Calculated properties

Within r2SCAN+rVV10, In2SnTe [I-42d] is found to have a m_h (∥ ab) of 0.46 m₀ and a hole effective mass along [001] of 0.50 m₀.